Calculated properties

LDA gives tetragonal Ge<sub>2</sub>Pt<sub>2</sub>Y (P4/nmm, #129) a calculated bandgap energy of 0.00 eV. sX-LDA predicts that monoclinic As<sub>2</sub>BiInSe<sub>2</sub>Te<sub>4</sub> (Pm, #6) (-1.5% biaxial strain in the (001) plane) has a calculated minimum direct band gap of 0.252 eV. HSE03 gives hexagonal Te<sub>2</sub>W (P-6m2, #187) a calculated minimum direct band gap of 1.247 eV. N12 predicts that orthorhombic CdPbSe<sub>4</sub>Sn<sub>2</sub> (Cmmm, #65) has a V/N of 26.2 Å³/atom.